DFT results

a Si dangling bond (backed by three O) near the interface of SiO2 on Si0.5Ge0.5(001) strained to Si, 3.6 Å into the amorphous SiO2 from interface 2, total charge 0, reaction: Si• + NH3 → Si-NH2 + H / HISS + transition-state theory with a kT/h prefactor (remark: one path at one site in one model; the bonds that change differ from those named; an end point may not be fully relaxed; more than one step, with one saddle converged; the products have a lower arrangement; not checked against measurements) / zero-point-corrected log10 of the reverse reaction rate in s⁻¹ at 125 °C 7.9 / zero-point-corrected log10 of the reverse reaction rate in s⁻¹ at 400 °C 10.2
SiO2 on Si(001) (model 2), Si dangling bond (backed by three Si, a centre of the Pb family) near the interface, 1.1 Å into the Si from interface 1, total charge +1, reaction: Si-H → bare Si + H in a nearby bond / HISS + transition-state theory with a kT/h prefactor (remark: one path at one site in one model; the same calculation in HSE06 missed its lab check) / zero-point-corrected log10 of the reverse reaction rate in s⁻¹ at 125 °C 2.8 / zero-point-corrected log10 of the reverse reaction rate in s⁻¹ at 400 °C 7.2
a C dangling bond (backed by three Si) near the interface of SiO2 on the polar faces of 4H-SiC, 0.8 Å into the 4H-SiC from interface 2, the C face, (000-1), of 4H-SiC against SiO2, total charge +1, reaction: among the atoms of C-H + H on an anion, a step that breaks O-H and forms C-H / r2SCAN + transition-state theory with a kT/h prefactor (remark: one path at one site in one model; a more direct path may be much lower; the same calculation in HSE06 missed its lab check) / zero-point-corrected log10 of the reverse reaction rate in s⁻¹ at 125 °C 8.5 / zero-point-corrected log10 of the reverse reaction rate in s⁻¹ at 400 °C 10.5